First-principles data

vacant O site in amorphous In–Ga oxide (In:Ga = 1:5), structure 6, 180 atoms per cell, E_F = E_C, μ = ½E(O2) by DD-PBE0 (remark: a learned potential made the glass; not checked against measurements; corrected for the glass's own relaxation) => ΔE_f of the most stable configuration among the sites, q = +2 3.80 eV
vacant O site in amorphous Ga–Zn oxide (Ga:Zn = 1:5), structure 1, 150 atoms per cell, E_F = E_C, μ = ½E(O2) by HSE06 (relaxed in HSE06) (remark: a learned potential made the glass; not checked against measurements; corrected for the glass's own relaxation) => ΔE_f of the most stable configuration among the sites, q = +2 2.80 eV
amorphous indium gallium zinc oxide (In:Ga:Zn = 1:4:1 in atomic ratio) with interstitial hydrogen, structure 2, 174 atoms per cell, E_F = E_C, μ = ½E(H2) by HSE (remark: a learned potential made the glass; not checked against measurements) => ΔE_f of the most stable configuration among the sites, q = +1 -0.53 eV, ΔE_f(q = -1) at the lowest-energy site, with q = -1 limited to the hydride 0.57 eV, ΔE_f of OH adjacent to two trapped electrons at its lowest-energy site (q = -1) -0.22 eV
oxygen vacancy, low-density amorphous InGaZnO4, 5.24 g/cc, structure 4, 168 atoms per cell, E_F = E_C, μ = ½E(O2) by r²SCAN (remark: a learned potential made the glass; not checked against measurements) => ΔE_f of the most stable configuration among the sites, q = +2 2.04 eV, ΔE_f of the most stable configuration among the sites, q = 0 2.77 eV
amorphous indium gallium zinc oxide (In:Ga:Zn = 2:3:1 in atomic ratio) with interstitial hydrogen, structure 3, 174 atoms per cell, E_F = E_C, μ = ½E(H2) by HSE (remark: a learned potential made the glass; not checked against measurements; the trap may ionise in a larger cell) => ΔE_f of OH adjacent to two trapped electrons at its lowest-energy site (q = -1) -0.08 eV
an O vacancy in amorphous In-Ga oxide (In:Ga = 3:1), 180-atom sample no. 8, Fermi level at the conduction band minimum, against ½O2 by HISS (remark: a learned potential made the glass; not checked against measurements) => ΔE_f of the most stable configuration among the sites, q = 0 2.70 eV
amorphous indium gallium zinc oxide (In:Ga:Zn = 1:2:1 in atomic ratio) with interstitial hydrogen, structure 5, 171 atoms per cell, E_F = E_C, μ = ½E(H2) by HSE06 (relaxed in HSE06) (remark: a learned potential made the glass; not checked against measurements) => ΔE_f of the most stable configuration among the sites, q = +1 -0.58 eV, ΔE_f(q = -1) at the lowest-energy site, with q = -1 limited to the hydride 0.05 eV
vacant O site in amorphous In–Zn oxide (In:Zn = 5:1), structure 4, 174 atoms per cell, E_F = E_C, μ = ½E(O2) by DD-PBE0 (remark: a learned potential made the glass; not checked against measurements) => ΔE_f of the most stable configuration among the sites, q = +2 1.60 eV, ΔE_f of the most stable configuration among the sites, q = 0 2.15 eV
interstitial H in amorphous In-W oxide (In:W = 14:1), 156-atom sample no. 1, Fermi level at the conduction band minimum, against ½H2 by HSE (remark: a learned potential made the glass; not checked against measurements) => ΔE_f of the most stable configuration among the sites, q = +1 -1.56 eV, ΔE_f(q = -1) at the lowest-energy site, with q = -1 limited to the hydride 1.16 eV
oxygen vacancy (V_O) in amorphous indium gallium zinc oxide with In:Ga:Zn = 3:1:2, structure 1, 168 atoms per cell, E_F = E_C, μ = ½E(O2) by r²SCAN (remark: a learned potential made the glass; not checked against measurements; corrected for the glass's own relaxation) => ΔE_f of the most stable configuration among the sites, q = +2 0.95 eV
amorphous indium gallium zinc oxide (In:Ga:Zn = 3:2:1 in atomic ratio) with interstitial hydrogen, structure 5, 174 atoms per cell, E_F = E_C, μ = ½E(H2) by HISS (remark: a learned potential made the glass; not checked against measurements; includes a lasting rearrangement of the glass) => ΔE_f of OH adjacent to two trapped electrons at its lowest-energy site (q = -1) -0.29 eV
interstitial H in amorphous In-Ga-Zn oxide (In:Ga:Zn = 2:1:1), 171-atom sample no. 5, Fermi level at the conduction band minimum, against ½H2 by r²SCAN (remark: a learned potential made the glass; not checked against measurements) => ΔE_f of the most stable configuration among the sites, q = +1 -1.59 eV, ΔE_f(q = -1) at the lowest-energy site, with q = -1 limited to the hydride 0.95 eV